First-principles data

[GGA-PBEsol] a-SiO2 surface at a coverage of 4.1 OH/nm², band of the N-C stretch of CH2 bonded to C and N (mixed with the N-C stretch of CH3 bonded to N; one mode per cell) at the reacting site after the step (O)2Hf(NEtMe)2* + H2O → (O)2Hf(NEtMe)(OH)* + HNEtMe (earlier: Hf(NEtMe)4 binds at O-H and loses NEtMe as HNEtMe, then the grafted group loses NEtMe as HNEtMe to another O-H), 1.5 nm² surface cell (remark: not checked against measurements; one small patch, and a learned potential made the glass; the product may have lower forms): per-cell infrared absorption intensity for light polarized normal to the surface = 0.8 km/mol
[rev-vdW-DF2] clean (110) surface of molybdenum, band of the symmetric Si-C stretch of CH3 bonded to Mo and Si (one mode per cell) at the reacting site after the step SiHMe3 → SiMe3* + H*, 1.1 nm² surface cell (remark: not checked against measurements; the product may have lower forms): per-cell infrared absorption intensity for light polarized normal to the surface = 2.5 km/mol
[GGA-PBEsol] Si(111) with each topmost Si atom capped by a single OH group, band of the Si-O stretch of OH bonded to Si (one mode per cell), 1.2 nm² surface cell (remark: not checked against measurements; an idealized termination): per-cell infrared absorption intensity for light polarized normal to the surface = 330 km/mol
[GGA-PBEsol] amorphous InGaZnO4 with 6.9 OH per nm², band of the antisymmetric deformation of CH3 bonded to C (6 modes per cell) at the reacting site after the step O-H* + Si(OEt)4 → O-Si(OEt)3* + EtOH, 1.2 nm² cell (remark: not checked against measurements; one small patch, and a learned potential made the glass; the product may have lower forms; rough, from few k-points): total in-plane IR intensity per cell (both components added) = 26 km/mol
[GGA-PBEsol] hydroxylated (-111)-oriented monoclinic HfO2 surface with 2.3 × 10¹⁴ terminal and 2.3 × 10¹⁴ bridging OH per cm², band of the bend of OH bonded to two Hf (the higher in wavenumber of 2 such; 2 modes per cell) at the reacting site after the step O-H* + MoOCl4 → O-MoOCl3* + HCl, 1.3 nm² surface cell (remark: not checked against measurements; other bonds also changed, which the equation doesn't show; the product may have lower forms; rough, from few k-points): total in-plane IR intensity per cell (both components added) = 210 km/mol
[r2SCAN+rVV10] 4H-SiC(0001), with one OH on each top Si atom, band of the rock of CH3 bonded to Si (mixed with the antisymmetric Si-C stretch of CH3 bonded to Si; the 2nd highest in wavenumber of 3 such; 2 modes per cell) at the reacting site after the step O-H* + SiMe3(NMe2) → O-SiMe3* + HNMe2, 1.0 nm² cell (remark: not checked against measurements; an idealized termination; the product may have lower forms): per-cell infrared absorption intensity for light polarized normal to the surface = 1.6 km/mol
[rev-vdW-DF2] hydroxylated (0001) surface of α-Al2O3 at a bridging OH coverage of 15.3 nm⁻², band of the bend of OH bonded to two Al and Hf (the lower in wavenumber of 2 such; one mode per cell) at the reacting site after the step O-H* + O-Hf(OH)3* → (O)2Hf(OH)2* + H2O (earlier: HfCl4 binds at O-H and loses Cl as HCl, then H2O replaces the grafted group's Cl with OH, releasing HCl (three times)), 1.4 nm² surface cell (remark: not checked against measurements; the product may have lower forms): per-cell infrared absorption intensity for light polarized normal to the surface = 20 km/mol
[GGA-PBEsol] clean (111) surface of rhodium, band of the rock of CH3 bonded to C (mixed with the twist of CH2 bonded to C and Zn; twist of CH2 bonded to C and Rh; the highest in wavenumber of 4 such; 2 modes per cell) at the reacting site after the step ZnEt2 → ZnEt* + Et*, 1.0 nm² surface cell (remark: not checked against measurements; the product may have lower forms): per-cell infrared absorption intensity for light polarized normal to the surface = 0.7 km/mol